Calculated properties

## SnZnSe2, freestanding sheet, isotropic in-plane strain of +2.4%
PET-MAD-S 1.6 (machine-learned potential) results
strain energy per atom: 10.33 meV/atom
mean in-plane stress (σxx + σyy)/2 (negative in compression): 1.889 N/m

## Ba2CuFeO3S (space group P4/nmm), (100) plane strained biaxially by -2.4%
MACE-MPA-0 (machine-learned potential) results
strain energy per atom: 8.122 meV/atom
mean in-plane normal stress in the tension-positive convention: -3.333 GPa

## LiAgAlInS4 (space group I-4), +0.75% shear strain between [001] and [100]
r²SCAN results
strain energy per atom: 0.109 meV/atom
shear stress component: 0.213 GPa

## Sc8Fe3RuPd4 (space group I4/mmm), +1% strain applied along the [001] axis
PET-OMat-S (machine-learned potential) results
strain energy per atom: 0.508 meV/atom
uniaxial stress (tension positive): 0.956 GPa

## Rb2K2ZnP2 (space group R-3m), +3.6% uniaxial strain along [1-100], other dimensions held
PBEsol results
strain energy per atom: 3.730 meV/atom
uniaxial stress (tension positive): 0.946 GPa

## PtPdGeSi (space group Pm), -2% strain applied along the [001] axis
SevenNet-l3i5 (machine-learned potential) results
strain energy per atom: 1.331 meV/atom
uniaxial stress (tension positive): -1.308 GPa

## anatase titanium dioxide (space group I4_1/amd), (001) plane strained biaxially by -3%
WC results
strain energy per atom: 17.86 meV/atom
mean in-plane normal stress in the tension-positive convention: -8.021 GPa

## LaTa2Ge2 (space group I4/mmm), (100) plane strained biaxially by +1.5%
PET-OMAD-S (machine-learned potential) results
strain energy per atom: 3.728 meV/atom
mean in-plane normal stress in the tension-positive convention: 2.217 GPa

## Rb2Cu2TiS4 (space group P4_2/mcm), (001) plane strained biaxially by +0.5%
PBEsol results
strain energy per atom: 0.207 meV/atom
mean in-plane normal stress in the tension-positive convention: 0.430 GPa

## Ga6AlN2As5 (space group Cm), -3.6% strain applied along the [010] axis
PET-OMAD-S (machine-learned potential) results
strain energy per atom: 9.251 meV/atom
uniaxial stress (tension positive): -4.404 GPa

## SnAu2H8 (space group P-1), +0.8% strain applied along the [100] axis
r2SCAN+D3(BJ) results
strain energy per atom: 0.002 meV/atom
uniaxial stress (tension positive): 0.243 GPa

## Ti3Ta2NbGe4 (space group Amm2), (001) plane strained biaxially by +2%
PET-MAD-S 1.6 (machine-learned potential) results
strain energy per atom: 10.48 meV/atom
mean in-plane normal stress in the tension-positive convention: 5.145 GPa

## HgGeSe (space group Pmn2_1), (001) plane strained biaxially by +3.6%, remaining dimensions unchanged
LDA results
remark: doubtful
strain energy per atom: 14.57 meV/atom

## CrMnPt6 (space group P4/mmm), (110) plane strained biaxially by -2%
r²SCAN results
remark: doubtful
strain energy per atom: 13.28 meV/atom

## Ga7N2P2As3 (space group R3m), [0001], [1-100] shear strain component = +3.6%
PBEsol results
strain energy per atom: 3.251 meV/atom
shear stress component: 1.573 GPa

## InGaAl8As4P6 (space group Pm), (001) plane strained biaxially by +1.5%, remaining dimensions unchanged
PET-OMAD-S (machine-learned potential) results
strain energy per atom: 5.477 meV/atom
mean in-plane normal stress in the tension-positive convention: 2.576 GPa

## La2AgAs2O (space group C2/m), -0.8% strain applied along the [001] axis
PBEsol results
strain energy per atom: 0.230 meV/atom
uniaxial stress (tension positive): -0.381 GPa

## zinc silicate-II, uniaxially strained by -3% along [001], zero transverse strain
PBEsol results
strain energy per atom: 6.306 meV/atom
uniaxial stress (tension positive): -5.568 GPa

## Co2FeAl (space group Fm-3m), (110) plane strained biaxially by +0.8%
EAM (force field) results
strain energy per atom: 1.425 meV/atom
mean in-plane normal stress in the tension-positive convention: 2.298 GPa

## MoPSb (space group Cmc21), -2.4% biaxial strain in the (100) plane, other dimensions held
MACE-MPA-0 (machine-learned potential) results
strain energy per atom: 21.99 meV/atom
mean in-plane normal stress in the tension-positive convention: -9.305 GPa

## Mg2CdZnTe4 (space group I-42m), +2% biaxial strain in the (001) plane, other dimensions held
PET-MAD-S 1.6+D3(BJ) (machine-learned potential) results
strain energy per atom: 6.619 meV/atom
mean in-plane normal stress in the tension-positive convention: 1.592 GPa

## BaMg2LaFe (space group P4/mmm), +2% biaxial strain in the (001) plane
MACE-MPA-0 (machine-learned potential) results
strain energy per atom: 4.530 meV/atom
mean in-plane normal stress in the tension-positive convention: 1.208 GPa

## HfRhCoGa (space group F-43m), [110], [001] shear strain component = +2.4%
SevenNet-l3i5 (machine-learned potential) results
strain energy per atom: 1.039 meV/atom
shear stress component: 0.936 GPa

## C16H4Cl4N4 (space group P-1), (001) plane strained biaxially by +1%, remaining dimensions unchanged
rVV10 results
strain energy per atom: 0.343 meV/atom
mean in-plane normal stress in the tension-positive convention: 0.436 GPa